Simulation summary

Sc5AlN6 (Cmmm), neutral Sc vacancy (site 2 of 3), 24-site supercell
functional: r²SCAN50
remark: doubtful: the step to a band edge, which was taken from another method's bands, may not hold here
calculated largest gap near EF: 0.597 eV